Computed values

With DFT (r2SCAN), we obtain for MgNi4P2 (R-3m) an absorption of a small sphere in water (400 to 700 nm) of 20 μm²/μm³ and an absorption of a small sphere in water (700 to 1350 nm) of 8.0 μm²/μm³.
With DFT (r2SCAN), we obtain for MgGa₂Ge (P4/mmm, tetragonal) an absorption of a small sphere in water (400 to 700 nm) of 5.8 μm²/μm³ and an absorption of a small sphere in water (700 to 1350 nm) of 1.1 μm²/μm³.
With DFT (r2SCAN), we obtain for Ba₃Mg₇In₂ (P2/m, monoclinic) an absorption of a small sphere in water (400 to 700 nm) of 24 μm²/μm³ and an absorption of a small sphere in water (700 to 1350 nm) of 6.5 μm²/μm³.
With r²SCAN+rVV10, we obtain for Y₃BiTe₂ (Immm, orthorhombic) an absorption of a small sphere in water (400 to 700 nm) of 13 μm²/μm³ and an absorption of a small sphere in water (700 to 1350 nm) of 21 μm²/μm³.